DFT results

| Compound | System | Functional | Remark | Result |
|---|---|---|---|---|
| methylated amorphous SiO2 as a model for SiOCH, with 2.8 Si–CH3 nm⁻² and 1.4 OH nm⁻² | reaction O-H* + Ru(tmm)(CO)3 → O-Ru(CO)3(tmm·H)* (Ru(tmm)(CO)3 = tricarbonyl(trimethylenemethane)ruthenium) at a full inhibitor layer of 1,3-diisopropylimidazol-2-ylidene (bound by IiPr + H* → C9H17N2*; 0.7 per nm²), in-plane cell area 1.45 nm² | HSE06-D3(BJ)//r2SCAN+rVV10 | not checked against measurements; one patch of a glass that a learned potential made; the slab may have a lower form | ETS relative to the separated reactants 2.19 eV; reaction barrier from the adsorbed state 2.82 eV; shift of the transition-state energy by the inhibitor, inhibited less uninhibited surface, each at its best site 1.75 eV; E(adsorbed products) − E(separated reactants) 1.13 eV |
| amorphous Al2O3 with 7.2 OH per nm² | reaction O-H* + MoO2Cl2 → O-MoO2Cl* + HCl at a full inhibitor layer of butylsilane (bound by SiH3(nBu) + H* → SiC4H11* + H2; 2.7 per nm²), less one molecule per cell,, 1.11 nm² cell | r2SCAN+rVV10 | an unconfirmed saddle; one patch of a glass that a learned potential made; the slab has a lower form | transition-state Bader charge of the reacting O atom -1.46 e; transition-state Bader charge of the reacting H atom 0.48 e; transition-state Bader charge of the reacting Mo atom 2.60 e; transition-state Bader charge of the reacting Cl atom -0.59 e |
| H/Si0.5Ge0.5(100)-(2×1) (two H per dimer, one on each atom) | reaction Ge-H* + B2H6 → Ge-B2H5* + H2, in-plane cell area 1.22 nm² | r2SCAN+rVV10 | not checked against measurements; one random arrangement of the alloy; other bonds change too | E(adsorbed products) − E(separated reactants) -0.03 eV; reaction energy including product desorption, relative to the separated reactants 0.01 eV; desorption energy E_des of the gas-phase product 0.03 eV |
| amorphous HfO2 surface with an OH density of 6.7 nm⁻² | reaction O-H* + HfCl4 → O-HfCl3* + HCl at a full inhibitor layer of benzoic acid (bound by PhCOOH + OH* → C7H5O2* + H2O; 5.0 per nm²), less one molecule per cell,, 1.19 nm² supercell, gas pressure 10 Pa | transition-state theory on r2SCAN+rVV10 | not checked against measurements; a higher saddle may lie on the way; a surface atom is drawn up, over an unknown barrier; an unconfirmed saddle; one patch of a glass that a learned potential made; the inhibitors move aside, over an unknown barrier; with estimated vibrations | lg(r_net / s⁻¹) per site, competing pathways excluded, T = 150 °C -2.9; lg(r_net / s⁻¹) per site, competing pathways excluded, T = 250 °C -2.4; lg(r_net / s⁻¹) per site, competing pathways excluded, T = 350 °C -2.1 |